Computed values

| Compound | Space group | System | Theory | Remark | Result |
|---|---|---|---|---|---|
| TaNiCu₄ | F4̄3m | - | MACE-MPA-0 (machine-learned potential) | - | volume per atom 12.4 Å3/atom |
| GeSi₇ | I4̄2m | (001) biaxial strain, ε = +3% | PBEsol on HSE06 bands with spin–orbit coupling | - | out-of-plane hole mobility at 300 K (normal to the strain plane) 10150 cm² V⁻¹ s⁻¹ |
| KCoTe₂ | R3m | - | mBEEF | - | E_form -0.56 eV/atom |
| TaRh2Zn | I4/mmm | - | PBEsol | - | C13 215.1 GPa; C33 327.4 GPa; C44 119.6 GPa; direction-averaged Drude plasma frequency 4.993 eV; bare in-plane plasma frequency ω_p,ab 2.778 eV; c-axis Drude plasma frequency 7.704 eV |
| MgScMoO₄ | Imma | - | HISS | - | calculated band gap E_g 0.00 eV |
| Fr₂AsOClF₄ | I4mm | - | r2SCAN | - | m_e* 0.93 m_0 |
| Mg₂NiAu₃ | R3̄m | - | LDA | - | volume per atom 16.8 Å3/atom |
| LiMgLaPd₂ | I4̄m2 | - | vdW-DF-cx | - | E_form -0.58 eV/atom |
| AuTlBr₄ | C2/m | - | rVV10 | - | bulk modulus B_0 18 GPa |
| Ti₃Mo₂Si₃C₈ | P3m1 | - | SCAN | - | density of states within about 0.4 eV of the Fermi energy 0.319 states/eV per atom |
| NS | P2₁/c | pressurized to 6 GPa | PET-OMat-S+D3(BJ) (machine-learned potential) | without LO-TO splitting | highest-frequency Γ mode without LO–TO splitting 969 cm⁻¹ |
| CoO | R3m | - | LDA | - | magnetization M 0.00 μ_B/atom |
| SrBaO₄ | C2/m | - | DD-RSH-CAM | - | calculated band gap E_g 6.11 eV |
| In₂Al₃N₅ | R3m | (0001) biaxial strain, ε = -1% | vdW-DF-cx | - | calculated min. direct gap 0.896 eV |
| Ra₄S₃O | C2/m | - | PBEsol | - | mean electronic dielectric constant ε_∞ 5.208; mean long-wavelength refractive index 2.282 |
| La₂PtSe | R3̄m | - | r2SCAN | - | lowest optical phonon frequency at Γ (imaginary shown as negative) 69.65 cm⁻¹ |
| LuSbS | I4/mmm | - | r2SCAN | - | volume per atom 23.1 Å3/atom |
| BeZnTe₂ | P4̄m2 | under uniaxial strain of +1.5% in the [001] direction | PBEsol | - | total energy per atom referenced to zero strain 0.915 meV atom⁻¹; applied uniaxial stress (σ > 0 for tension) 0.894 GPa |
| Sn₂HfSiO₈ | Imm2 | - | evGW0@r2SCAN | - | calculated band gap E_g 4.30 eV |
| Ga₂TeSe | P6̄m2 | under uniaxial strain of +1.2% in the [112̄0] direction | HSE06+D3 | - | cell length c 16.62 Å; density ρ 5.132 g/cm^3; mean nearest-neighbour distance 2.506 Å; min. Se–1NN distance 2.506 Å; distance from selenium to the furthest atom in its first coordination sphere 2.519 Å; mean transverse strain ε_trans -0.282 % |
| Rb₂OsO₂F₄ | C2/m | +1.5% [010]/[100] shear strain | r2SCAN-L | - | total energy per atom referenced to zero strain 0.207 meV atom⁻¹; shearing stress 0.263 GPa |
| LaRu₂Zn₂C | P4/mmm | - | PET-OMAD-S (machine-learned potential) | - | C44 54.89 GPa; isotropic Poisson ratio (VRH) 0.287; longitudinal wave velocity of the polycrystalline aggregate 5.405 km s⁻¹; S-wave velocity of the polycrystalline material 2.953 km s⁻¹; Debye temperature derived from elastic moduli 394.1 K |
| IrAgCuAl | F4̄3m | - | RPA@r2SCAN | - | E_form -0.22 eV/atom |
| SnLa2TiO6 | P21/c | - | r2SCAN | - | volume per atom 14.4 Å3/atom |